formula, system, method, remark, "trap energy ET − EV for the +2/+1 transition, with respect to the a-Al2O3 valence band [eV]"
missing O atom near the interface of amorphous Al2O3 with amorphous SiO2, "within a-Al2O3, 1.2 Å beyond interface 2, first shell of 2 Al", HISS, one site in one model; a metastable level in HSE06; includes a wider rearrangement of the stack; not converged with the cell's size; a lower structure may be missing; the same calculation in HSE06 missed its lab check, 3.78